Ba-Ir-Ga compound Ba5Ir5Ga (Amm2, #38); r²SCAN; net magnetic moment μ 0.00 Bohr magnetons per atom
K2Lu5Au3O10 (potassium lutetium gold oxide) (R-3m, #166); r²SCAN+rVV10; net magnetic moment μ 0.00 Bohr magnetons per atom
μ-Mo6Co7; r²SCAN (remark: the magnetic order is undecided); net magnetic moment μ 0.89 Bohr magnetons per atom
NaCdVO4 (Cmcm); GGA-PBE; net magnetic moment μ 0.00 Bohr magnetons per atom
Sr3Mn3BiP3 (strontium manganese bismuth phosphide) (Fmmm, #69); r²SCAN; net magnetic moment μ 0.00 Bohr magnetons per atom
Cs6AuO2Cl (P-6m2); r²SCAN; net magnetic moment μ 0.00 Bohr magnetons per atom
RhF7 (rhodium fluoride) (Imm2, #44); r²SCAN; net magnetic moment μ 0.00 Bohr magnetons per atom
SiH3(NH2) (Cmc2_1, #36); r²SCAN+D4; net magnetic moment μ 0.00 Bohr magnetons per atom
Rh-Cu compound RhCu2 (I4/mmm, #139); r²SCAN (remark: the magnetic order is undecided); net magnetic moment μ 0.21 Bohr magnetons per atom
SrEuRu4Ge4 (strontium europium ruthenium germanide) (P4/mmm, #123); r²SCAN; net magnetic moment μ 0.00 Bohr magnetons per atom
Li2PtIrTe4 (lithium platinum iridium telluride) (P-3m1, #164); r²SCAN; net magnetic moment μ 0.00 Bohr magnetons per atom
NaPS2 (Cc, #9); HSE06; net magnetic moment μ 0.00 Bohr magnetons per atom
Be2MnO3 (beryllium manganese oxide) (Aea2, #41); r²SCAN+U; net magnetic moment μ 0.00 Bohr magnetons per atom
Lu-Pt-Al compound Lu2PtAl3 (P6_3/mmc, #194); r²SCAN; net magnetic moment μ 0.00 Bohr magnetons per atom
Zr4Nb8N3 (zirconium niobium nitride) (P4/mmm, #123); r²SCAN; net magnetic moment μ 0.00 Bohr magnetons per atom
MnNbWO6 (manganese niobium tungsten oxide) (P4_2nm, #102); r²SCAN+U; net magnetic moment μ 0.00 Bohr magnetons per atom
LaMn2BiO (lanthanum manganese bismuth oxide) (Cmcm, #63); r²SCAN+rVV10; net magnetic moment μ 0.00 Bohr magnetons per atom
Ti7Mo2Al5 (R-3m); GGA-PBE; net magnetic moment μ 0.00 Bohr magnetons per atom
Na6CuPt2O6 (sodium copper platinum oxide) (Immm, #71); r²SCAN (remark: the magnetic order is undecided); net magnetic moment μ 0.07 Bohr magnetons per atom
RbNbBr3 (rubidium niobium bromide) (P6_3/mmc, #194); r²SCAN+rVV10; net magnetic moment μ 0.00 Bohr magnetons per atom
KCoO2 (P4/nmm); r²SCAN+rVV10; net magnetic moment μ 0.00 Bohr magnetons per atom
strontium tetrachloroaluminate (SrAl2Cl8) (C2/c, #15); r²SCAN+rVV10; net magnetic moment μ 0.00 Bohr magnetons per atom
BaSrTc2O6 (barium strontium technetium oxide) (Fm-3m, #225); HSE06; net magnetic moment μ 0.00 Bohr magnetons per atom
KAg3HgS3 (potassium silver mercury sulfide) (P-6c2, #188); r²SCAN+rVV10; net magnetic moment μ 0.00 Bohr magnetons per atom